At the RPBE level, Mo_4 on clean tetragonal W2N(001) (β-Mo2N structure) (prior to any reaction with the substrate) (remark: the same calculation in r2SCAN+rVV10 missed its lab check; rests on an intact structure that is metastable against reacting with the surface; the surface is metastable, as it has a lower form) shows an energy of the heaped or upright form less the flat-lying form of 1.27 eV. According to r2SCAN+rVV10, a 5-atom Al cluster on single-layer hexagonal BN (prior to any reaction with the substrate) (remark: this method missed its lab check) has an energy of the heaped or upright form less the flat-lying form of 0.08 eV. According to r2SCAN+rVV10, monolayer MoS2 with an adsorbed Ru_5 cluster (prior to any reaction with the substrate) (remark: this method missed its lab check) has an energy of the heaped or upright form less the flat-lying form of -1.38 eV. According to r2SCAN+rVV10, a 4-atom Rh cluster on monolayer 1T-SnS2 (unreacted with the surface) (remark: this method missed its lab check; rests on an intact structure that is metastable against reacting with the surface; the flat form isn't level) has an energy of the heaped or upright form less the flat-lying form of 1.33 eV. At the r2SCAN+rVV10 level, the TiN(100)-supported Ti_5 cluster (bare support) (prior to any reaction with the substrate) (remark: this method missed its lab check) shows an energy of the heaped or upright form less the flat-lying form of 0.33 eV. At the DFT (PBEsol) level, a 3-atom Pd cluster on Si(111), with one CH3 on each top Si atom (unreacted with the surface) (remark: the same calculation in r2SCAN+rVV10 missed its lab check; may include a change of the surface itself; a lower flat form between the capping groups may have been missed; rests on an intact structure that is metastable against reacting with the surface; the flat form may be barely stable, or a saddle) shows an energy of the heaped or upright form less the flat-lying form of -1.15 eV. According to RPBE, a 4-atom nickel cluster on oxygen-covered Ru(0001) (1/4 monolayer, hcp hollows, 2×2) (prior to any reaction with the substrate) (remark: the same calculation in r2SCAN+rVV10 missed its lab check; rests on an intact structure that is metastable against reacting with the surface) has an energy of the heaped or upright form less the flat-lying form of 0.62 eV. According to rev-vdW-DF2, W_2 cluster on the clean α-Al2O3(0001) surface (prior to any reaction with the substrate) (remark: the same calculation in r2SCAN+rVV10 missed its lab check; the heaped form may be barely stable, or a saddle) has an energy of the heaped or upright form less the flat-lying form of 1.27 eV. At the HSE06+D3(BJ)//r2SCAN+rVV10 level, a 6-atom W cluster on monolayer WS2 (unreacted with the surface) (remark: the same calculation in r2SCAN+rVV10 missed its lab check) shows an energy of the heaped or upright form less the flat-lying form of -2.88 eV. At the DFT (PBEsol) level, W4/Cu(111) (prior to any reaction with the substrate) (remark: the same calculation in r2SCAN+rVV10 missed its lab check; rests on an intact structure that is metastable against reacting with the surface) shows an energy of the heaped or upright form less the flat-lying form of 0.88 eV. According to DFT (PBEsol), Ag 3-atom cluster on α-cristobalite SiO2(101) with 4.9 F per square nanometre (prior to any reaction with the substrate) (remark: the same calculation in r2SCAN+rVV10 missed its lab check) has an energy of the heaped or upright form less the flat-lying form of -0.01 eV. At the r2SCAN+rVV10 level, the TaC(100)-supported Ir_5 cluster (bare support) (prior to any reaction with the substrate) (remark: this method missed its lab check; a larger cell may hold a lower, longer shape) shows an energy of the heaped or upright form less the flat-lying form of -0.27 eV. According to DFT (PBEsol), monolayer MoTe2 with an adsorbed W_5 cluster (prior to any reaction with the substrate) (remark: the same calculation in r2SCAN+rVV10 missed its lab check; the flat form isn't level) has an energy of the heaped or upright form less the flat-lying form of -2.43 eV. According to RPBE, a 4-atom Ag cluster on Al(111) (unreacted with the surface) (remark: the same calculation in r2SCAN+rVV10 missed its lab check) has an energy of the heaped or upright form less the flat-lying form of 0.38 eV. According to rev-vdW-DF2, Ag_6 on clean monoclinic HfO2(-111) (prior to any reaction with the substrate) (remark: the same calculation in r2SCAN+rVV10 missed its lab check; the flat form isn't level) has an energy of the heaped or upright form less the flat-lying form of -0.08 eV. According to RPBE, an adsorbed silver cluster of 3 atoms on the clean Ta-terminated θ-TaN(0001) surface (prior to any reaction with the substrate) (remark: the same calculation in r2SCAN+rVV10 missed its lab check; the heaped form may be barely stable, or a saddle) has an energy of the heaped or upright form less the flat-lying form of 1.25 eV. According to r2SCAN+rVV10, the ZrN(100)-supported Ag_5 cluster (bare support) (prior to any reaction with the substrate) (remark: this method missed its lab check; a larger cell may hold a lower, longer shape; the program warned about an electronic state) has an energy of the heaped or upright form less the flat-lying form of 0.54 eV. At the r2SCAN+rVV10 level, monolayer MoSe2 with an adsorbed Cu_2 cluster (prior to any reaction with the substrate) (remark: this method missed its lab check) shows an energy of the heaped or upright form less the flat-lying form of 0.01 eV. According to RPBE, a 4-atom Mo cluster on Mo(110) (unreacted with the surface) (remark: the same calculation in r2SCAN+rVV10 missed its lab check) has an energy of the heaped or upright form less the flat-lying form of 1.99 eV. At the RPBE level, Ag ad-cluster of 5 atoms on Ag(111) (prior to any reaction with the substrate) (remark: the same calculation in r2SCAN+rVV10 missed its lab check) shows an energy of the heaped or upright form less the flat-lying form of 0.11 eV. According to r2SCAN+rVV10, a 6-atom tungsten cluster on the bare (001) face of β-Mo2N (prior to any reaction with the substrate) (remark: this method missed its lab check; rests on an intact structure that is metastable against reacting with the surface; the slab's magnetism may be an artefact) has an energy of the heaped or upright form less the flat-lying form of -0.23 eV. According to r2SCAN+rVV10, rhodium cluster (n = 5) on a bare WC(0001) substrate with an tungsten-terminated surface (prior to any reaction with the substrate) (remark: this method missed its lab check; a larger cell may hold a lower, longer shape) has an energy of the heaped or upright form less the flat-lying form of 2.86 eV. At the rev-vdW-DF2 level, a 2-atom Cu cluster on β-Si3N4(10-10) with 4.5 NH2 and 4.5 NH per nm² (prior to any reaction with the substrate) (remark: the same calculation in r2SCAN+rVV10 missed its lab check; may include a change of the surface itself; an atom lies within the surface) shows an energy of the heaped or upright form less the flat-lying form of 0.19 eV. At the DFT (PBEsol) level, a 5-atom Mo cluster on bare AlN(10-10) (unreacted with the surface) (remark: the same calculation in r2SCAN+rVV10 missed its lab check; a larger cell may hold a lower, longer shape) shows an energy of the heaped or upright form less the flat-lying form of 1.02 eV. At the RPBE level, Ni5/W(110) (prior to any reaction with the substrate) (remark: the same calculation in r2SCAN+rVV10 missed its lab check) shows an energy of the heaped or upright form less the flat-lying form of 1.30 eV. According to r2SCAN+rVV10, a cluster of 5 copper atoms on an octahedrally coordinated (1T) HfS2 monolayer (prior to any reaction with the substrate) (remark: this method missed its lab check; the flat form isn't level) has an energy of the heaped or upright form less the flat-lying form of -0.20 eV. At the HSE06+D3(BJ)//r2SCAN+rVV10 level, the MgO(100)-supported W_6 cluster (bare support) (prior to any reaction with the substrate) (remark: the same calculation in r2SCAN+rVV10 missed its lab check; the program warned about an electronic state; the flat form isn't level) shows an energy of the heaped or upright form less the flat-lying form of -1.76 eV. At the RPBE level, Sn4/Co(0001) (prior to any reaction with the substrate) (remark: the same calculation in r2SCAN+rVV10 missed its lab check) shows an energy of the heaped or upright form less the flat-lying form of 0.97 eV. According to DFT (PBEsol), Sn4/Ti(0001) (prior to any reaction with the substrate) (remark: the same calculation in r2SCAN+rVV10 missed its lab check; the program warned about an electronic state; the slab's magnetism may be an artefact) has an energy of the heaped or upright form less the flat-lying form of 0.76 eV. According to r2SCAN+rVV10, the NiAl(110)-supported Rh_6 cluster (bare support) (prior to any reaction with the substrate) (remark: this method missed its lab check; a larger cell may hold a lower, longer shape) has an energy of the heaped or upright form less the flat-lying form of 0.95 eV. According to r2SCAN+rVV10, Ag_4/Ge(100)-p(2×2), clean, asymmetric dimers (prior to any reaction with the substrate) (remark: this method missed its lab check; may include a change of the surface itself; an atom lies within the surface) has an energy of the heaped or upright form less the flat-lying form of 0.77 eV. At the DFT (PBEsol) level, the TiC(100)-supported Ti_6 cluster (bare support) (prior to any reaction with the substrate) (remark: the same calculation in r2SCAN+rVV10 missed its lab check; a larger cell may hold a lower, longer shape; rests on an intact structure that is metastable against reacting with the surface) shows an energy of the heaped or upright form less the flat-lying form of 0.69 eV.